p(2×2)-reconstructed Si(100) (initially bare, buckled dimers) after an uptake of 10.2 Cl atoms nm⁻², one impact of a neutral 50 eV Ar atom, incidence angle 0° from the normal, aiming point displaced 0.1 Å from the centre of the widest gap between the outermost atoms, closest approach of the incident line 0.29 Å to Cl 1.1 Å down and 0.60 Å to Si 3.0 Å down from the top, substrate temperature 0 K, at the moment of largest force on the projectile / r2SCAN+rVV10 on r2SCAN geometries (remark: not checked against measurements; one trajectory, not a mean) / E_pot − E_pot(slab at rest, projectile at ∞) 25.30 eV
Ni2Al3 growth by thermal ALD on aluminum-terminated Ni2Al3(10-11) from Ni(CH2CHCH2)2, then the aluminum precursor Al(N(CH3)2)3 and finally H2, doses: 10 Pa for 2 s then 100 Pa for 10 s then 100 Pa for 10 s, with 5 s purges / a mean-field microkinetic model on r2SCAN+rVV10//rev-vdW-DF2 (worse than guessing on published processes) (remark: this model missed its lab check; growth from the precursor alone may be false; the precursor already loosens a ligand as it lands; the model has no sink for the precursor's carbon, so any that stays limits growth; no growth of Ni2Al3, with solid C favoured; that may be false, as this functional puts deposition too far uphill) / net number of Al atoms deposited per unit area per cycle at 100 °C 0.00 atoms/nm² / net number of Ni atoms deposited per unit area per cycle at 100 °C 0.00 atoms/nm² / net number of Al atoms deposited per unit area per cycle at 200 °C 0.00 atoms/nm² / net number of Ni atoms deposited per unit area per cycle at 200 °C 0.0056 atoms/nm² / net number of Al atoms deposited per unit area per cycle at 300 °C 0.00 atoms/nm² / net number of Ni atoms deposited per unit area per cycle at 300 °C 0.044 atoms/nm²
AlN, Ti(Al)-S(N), charge +1, spin 1/2, about Cs symmetry, nucleus: Al with 4 N at 1.86 to 1.94 Å, 2.76 Å from the atom with the most spin, mean of 2 alike / r2SCAN on HSE06 geometries (remark: the sign means little, as η is near 1) / ²⁷Al nuclear quadrupole coupling constant (NQCC) -4.55 MHz
NH2NH adsorbed on Ru(10-15) precovered with 1.8 PhEt per nm², 1.69 nm² cell, PhEt: ethylbenzene / r2SCAN+rVV10//rev-vdW-DF2 (remark: the same calculation in rev-vdW-DF2 missed its lab check on clean surfaces; the clean surface was searched harder than the layer; the clean surface's cell may differ in width) / ΔE_ads relative to the clean surface (positive = weaker adsorption) 0.38 eV
missing O atom near the interface of amorphous HfO2 with amorphous Al2O3, 3.0 Å from interface 1 in a-Al2O3, coordinated by 3 Al / DFT-HSE06 (remark: one site in one model; a lower structure may be missing; this method missed its lab check; includes rebonding) / ΔQ = (Σ m_i ΔR_i²)^½ between charge states +2 and 0 23.5 amu^½ Å
monoclinic HfO2 [P2_1/c, #14], Zr(Hf)-La(Hf), charge 0, spin 1/2, about C1 symmetry, nucleus: La with 7 O at 2.24 to 2.44 Å, part of the defect, 2.36 Å from the atom with the most spin / DD-PBE0 on HSE06 geometries / integrated spin magnetization in the atom's Voronoi volume 0.024 electrons
amorphous Ga2O3, H atom (neighbours Ga at 1.67 Å (which has 3 O), Ga at 1.97 Å (4 O); nearest O at 2.50 and 2.51 Å) at an O vacancy holding one H (charge 0; as H on metal; the missing O was bonded to 3 Ga; nearest metals Ga at 1.5 Å, Ga at 1.7 Å, Ga at 2.7 Å, Ga at 2.8 Å and Ga at 3.4 Å) / DFT-r2SCAN (remark: a learned potential made the glass; this form is never the stable one in HSE06) / local s spin magnetization inside the PAW sphere 0.041 electrons
W substituted for Mo at the (211) twin boundary of C11b-type MoSi2, area per solute atom of 0.85 nm² / DFT-PBEsol (remark: not checked against measurements) / Rice-Wang change in work of separation per solute atom, solute at its most stable site on either fracture surface (negative if embrittling) 0.00 eV
AlRu [Pm-3m, #221], vacancy-assisted K migration, Ru-site substitutional–vacancy pair, vacancy also on the Ru site / DFT-r2SCAN / net Bader charge of the K atom in the transition state 0.47 e / μ(K) at the transition state 0 μB / saddle-point relaxation volume 17.2 Å³ / d_min(K-Al) at the TS 2.75 Å / d_min(K-Ru) at the TS 2.91 Å
amorphous InGaO_x (In/Ga = 1/5), O atom (bonded to 2 In and 2 Ga; 2.95 Å from the defect) at interstitial H (charge +1; as a hydroxyl; nearest metals Ga at 2.4 Å, Ga at 2.6 Å, Ga at 2.7 Å, In at 2.8 Å and In at 2.9 Å) / DFT-r2SCAN (remark: such values missed their lab check; a learned potential made the glass; the sign means little, as η is near 1) / ¹⁷O quadrupole coupling constant (C_Q) -1.93 MHz / asymmetry parameter η of the electric field gradient tensor 0.97
hydroxylated m-ZrO2(-111) surface with 4.5 nm⁻² of bridging OH, reaction O-H* + AlCl3 → O-AlCl2* + HCl (first ligand exchange), in-plane supercell area of 1.33 nm² / r2SCAN+rVV10 / length of the newly formed Al–O bond in the product 1.71 Å
an O vacancy holding one H in amorphous In-Sn oxide (In:Sn = 9:1), mean over sites / HISS (remark: a learned potential made the glass; not checked against measurements; leaves out levels buried in the valence band, so may be too shallow; some of its traps are shallow in r2SCAN, and may ionise in a larger cell) / occupied Kohn-Sham defect level with respect to the conduction band edge, charge -1 -0.96 eV
amorphous InGaZnO4 with 6.9 OH groups/nm², surface O atom (bonded to H and Ga, and to Ga of the adsorbate; donating an H bond to O; 1.7 Å below the adsorbate-free surface's top heavy atom) beside the adsorbed product of the step O-Ga(NMe2)2* + H2O → O-Ga(NMe2)(OH)* + HNMe2 (earlier: Ga(NMe2)3 monomer binds at O-H and loses NMe2 as HNMe2), surface concentration Γ = 0.86 nm⁻² / r2SCAN+rVV10 (remark: one small patch, and a learned potential made the glass; the surface is metastable, as it has a lower form; the product may have lower forms) / length of the O–H bond 0.97 Å / length of the O–Ga bond 2.05 Å / d(O–Ga_ads) 1.88 Å / H···O distance of the donated hydrogen bond 1.86 Å
4H-SiC(000-1), with one H on each top C atom, after replacing 12.2 H per nm² by I, 0.98 nm² cell / r2SCAN+rVV10 (remark: a rebuilt layer, which a real surface needn't reach; from a provisional projection; on the hexagonally stacked one of this polytype's two terraces) / baseline mean ICOHP per surviving Si–C back bond, prior to modification, surface Si that goes on to bond 1 added I -7.18 eV / post-modification mean ICOHP of surviving back bonds to C at surface Si bonded to 1 added I -7.64 eV
(101) surface of α-cristobalite SiO2 with a single-silanol density of 4.9 nm⁻², C atom (in a molecule with no bond to the surface; bonded to 3 H and C) of intact adsorbed (1,5-cyclooctadiene)(ethylcyclopentadienyl)iridium, surface concentration Γ = 0.61 nm⁻² / PBEsol ΔSCF on r2SCAN+rVV10 geometries (remark: its lab check passed, but had no case like this) / binding energy E_b of the carbon 1s level with respect to the vacuum level of the surface without adsorbates (calibrated to one measured line) 290.45 eV
rutile SnO2 [P42/mnm], Ta on Sn's site next to Zn on Sn's site, charge +1, spin 1, about C1 symmetry, nucleus: Ta with 6 O at 1.86 to 2.09 Å, part of the defect, 4.9 Å from the atom with the most spin / r2SCAN on HSE06 geometries / integrated spin magnetization in the atom's Voronoi volume -0.002 electrons
the aqueous cleavage of the Ge-Si bond of GeH3-SiH3 (a cluster model of SiGe) by F⁻ with NH4⁺, 3 further explicit waters, etchant at 1 mol/L, its parts already together, an alternative to the lowest path found, direct path with no adduct / ωB97M-V/C-PCM//B3LYP-D4 (remark: this method missed its lab check; rough, as a constrained structure stands in for a saddle; ωB97M-V's barriers for Ge and SiGe are far above those from measured etch rates) / largest free energy barrier at 25 °C measured from the reactants or any preceding minimum 176.1 kJ/mol
Ge(111), with one H on each top Ge atom, after adsorbing 4.8 HCl per nm², 1.25 nm² cell / r2SCAN+rVV10 (remark: a rebuilt layer, which a real surface needn't reach) / pre-modification mean Bader charge, lifted surface Ge bonded to 1 added Cl 0.00 e / Bader charge after modification (mean), lifted surface Ge bonded to 1 added Cl 0.47 e / bond length d_avg before modification (unbroken backbonds to Ge neighbors, lifted surface Ge coordinated to 1 added Cl) 2.438 Å / average length of the intact Ge–Ge back bonds after surface modification, for a lifted surface Ge bonded to 1 added Cl 2.439 Å
P-4m2 InAlP2 doped with 1.4×10²¹ cm⁻³ Si (12.5% of the Al sites), atomically ordered alloy, neutral dopants on a regular lattice, r2SCAN cell of the dopant-free crystal, SOC off / TASK on r2SCAN geometries (remark: not checked against measurements) / Fermi energy measured from the bottom of the conduction band for rigid filling of the undoped host bands with as many electrons 0.275 eV / DOS(E_F) of the pristine host under equivalent rigid-band electron doping 6.9e+21 per eV per cm³
the reaction Ir(C2H4)2(acac)* → Ir(CH3C(O)CC(CH3)O)(C2H4)2* + H* on Ir(211) precovered with 2.2 B per nm², 1.82 nm² cell, acac: acetylacetonate / harmonic transition-state theory on RPBE//rev-vdW-DF2 (remark: it may split as it lands; may be too fast, as any rise to the separated fragments isn't counted) / log10 of the rate constant of the forward reaction in s⁻¹ at 200 °C 6.2 / log10 of the rate constant of the forward reaction in s⁻¹ at 300 °C 7.4 / log10 of the rate constant of the forward reaction in s⁻¹ at 400 °C 8.2
the reaction SiCl3OC(CH3)(CHC(CH3)(O))* → acac* + SiCl3* on Sc/Si-terminated ScSi(010) (axes c < a < b), acac: acetylacetonate / RPBE//rev-vdW-DF2 (remark: a lower, chelated state may have been missed; the path may rise further; it probably has a faster way to split; only an estimate, as no saddle converged) / energy barrier for the surface reaction from the adsorbed initial state 0.11 eV
amorphous GaZnO_x (Ga/Zn = 1/5), O atom (bonded to 1 Ga and 3 Zn; 3.40 Å from the defect) at an O vacancy (charge 0; the missing O was bonded to 4 Zn; nearest metals Zn at 1.6 Å, Zn at 1.7 Å, Zn at 1.9 Å, Zn at 2.4 Å and Zn at 3.1 Å) / DFT-r2SCAN (remark: not checked against measurements; a learned potential made the glass; with the core hole its sign may differ) / O 1s binding energy shift in the initial-state approximation, relative to the O mean in the pristine film -0.13 eV / initial-state O 1s core-level binding energy shift relative to the same atom in the defect-free structure -0.35 eV
bare C54-TiSi2(001), surface Si atom (bonded to 4 Ti and 2 Si, and to Si of the adsorbate; level with the adsorbate-free surface's top heavy atom; one of 2 alike) beside intact adsorbed SiCl2, coverage 0.64 per nm² / RPBE ΔSCF on r2SCAN+rVV10 geometries (remark: its lab check passed, but had no case like this; the thin slab distorts; the surface is metastable, as it has a lower form; at best metastable, as a reacted form is lower) / Si 2p3/2 BE (vs. E_F, one-point calibration to experiment) 99.24 eV / XPS chemical shift of Si 2p3/2 from the substrate component 0.16 eV
β-Si3N4(0001) with 6.0 NH2 and 6.0 NH per nm², reaction Co(CO)3(NO) → Co(CO)2(NO)* + CO (neutral ligand's displacement), 1.50 nm² cell / RPBE//r2SCAN+rVV10 (remark: not checked against measurements; a higher saddle may lie on the way) / forward reaction barrier from the adsorbed state 1.31 eV / relative energy of the transition state (zero = separated reactants) 1.56 eV / reverse activation barrier measured from the adsorbed final state 0.53 eV / overall energy barrier including desorption (largest rise from any state to a later one) 1.56 eV